DFT results

ωB97M-V//ωB97X-D3(BJ) gives gaseous SO(OH) (name: hydroxooxosulfur) a ΔE_relax (cation, neutral geometry → cation geometry) of -0.42 eV and an energy of the optimised anion relative to the vertically formed anion of -0.45 eV. ωB97X-D3(BJ) predicts that the transition state of the gas-phase protolysis Mo(CH2CHCH2)Cp(CO)2 + CH3OH → Mo(CH3O)Cp(CO)2 + CH3CHCH2 (on the singlet potential energy surface) has a d(H–C) of the forming bond of 1.35 angstrom and a Mayer bond order of the forming H-C bond of 0.58. r²SCAN+rVV10 predicts that an adatom of Cl on free-standing monolayer 1T-ZrS2 has a most stable charge state for EF at midgap of -1 e. r²SCAN predicts that Sc-site Al (AlSc) in cubic Sc₂O₃ in Ia-3 (Wyckoff 8a site, 6-fold coordinated by O, mean neighbour distance 2.12 Å) has a distance between Al and its nearest neighbor O in the +1 charge state of 1.90 angstrom and a displacement of Al from the lattice site in charge state +1 of 0.09 angstrom. HSE06 on r²SCAN geometries gives a Ga atom (bonded to 4 O; 3.74 Å from the defect) at interstitial H (charge +1; as a hydroxyl; nearest metals Zn at 2.3 Å, In at 2.6 Å, Ga at 2.7 Å, In at 2.7 Å and In at 2.9 Å) in amorphous InGaZnO_x (In/Ga/Zn molar ratio 4/1/1) (remark: such values missed their lab check; a learned potential made the glass; includes a lasting rearrangement of the glass) a ⁷¹Ga quadrupole coupling C_Q (eQV_zz/h) of -13.2 MHz. r²SCAN+rVV10 predicts that anatase TiO2 with 2 In for Ti and 1 W for Ti in 8 formula units (lowest arrangement found, stress-free, space group P1, the ideal anatase cell's axes a ≤ b) (remark: not checked against measurements; includes local shifts around the defects) has a mean Ti polar displacement ⟨ua⟩ of 0.024 angstrom, a mean Ti polar displacement ⟨ub⟩ of 0.016 angstrom and an average c-axis polar displacement of titanium atoms of 0.012 angstrom. RPBE predicts that migration of the H interstitial in Fe in Im-3m (FM, at the highest saddle point for 3D diffusion, H coordinated by 5 Fe) has a lower local-mode energy ħω_⊥ of hydrogen transverse to the path (frozen host) of 137 meV and an energy ħω of the higher of the two H modes transverse to the diffusion path (frozen lattice) of 233 meV. r²SCAN gives an In atom (bonded to 5 O; 3.04 Å from the defect) at interstitial H (charge +1; as a hydroxyl; nearest metals In at 2.5 Å, Ga at 2.6 Å, Ga at 2.7 Å, Zn at 2.7 Å and In at 3.0 Å) in amorphous InGaZnO₄ (remark: not checked against measurements; a learned potential made the glass; without the cell's charged background, about 0.2 eV higher per unit of positive charge; with the core hole its sign may differ) an initial-state In 1s core-level shift (CLS) from the mean In binding energy in the defect-free film of 0.18 eV and an In 1s binding energy shift in the initial-state approximation, relative to the same atom without the defect of 0.16 eV. r²SCAN + transition-state theory with r²SCAN vibrations predicts that Si(ads) on the FeB-type HfSi(110) surface (Hf/Si termination) (unreconstructed) (remark: this method missed its lab check on pure metals' adatoms; another, rearranged cut of this plane is lower; this ideal face wouldn't be stable in equilibrium) has a log10 of the single-defect diffusivity transverse to [001] in cm² s⁻¹ at 300 °C of -14.9. r²SCAN+rVV10 predicts that the reaction [C4H12NSi]* + Ru(C6H6)(chd) → [C4H12NSi]Ru(C6H6)* + chd (Ru(C6H6)(chd) = (benzene)(1,3-cyclohexadiene)ruthenium) at a full inhibitor layer of bis(dimethylamino)dimethylsilane (bound by SiMe2(NMe2)2 + H* → SiC4H12N* + C2H7N; 2.1 per nm²) on amorphous SiO₂ surface with an OH density of 4.1 nm⁻² (1.45 nm² periodic slab model) (remark: not checked against measurements; one patch of a glass that a learned potential made; the separated products may be too high; the slab has a lower form) has a ΔE_rxn (separated reactants → separated products) of 2.53 eV. optB88-vdW//rev-vdW-DF2 predicts that C2H2 adsorbed on Mo/Si-terminated tetragonal MoSi2(110) (remark: the same calculation in rev-vdW-DF2 missed its lab check on binding energies) has a harmonic Gibbs free energy of adsorption at 10 Pa and 200 °C of -1.72 eV, a harmonic Gibbs free energy of adsorption at 10 Pa and 300 °C of -1.46 eV and a harmonic Gibbs free energy of adsorption at 10 Pa and 400 °C of -1.19 eV. HSE06 (partly with r²SCAN force constants) + T-matrix and Boltzmann transport gives Ga-site P (PGa) in zinc blende GaSb (uncharged defects at 1E20/cm3, 300 K, relaxation-time approx.) (remark: the same calculation in r2SCAN missed its lab check; rough, as its electronic state depends on the k-points; the force constants are rough) a frequency up to which the spectral thermal conductivity integrates to 50% of κ_lat of 1.8 THz and a mean free path below which phonons carry 50% of the heat of 82 nm.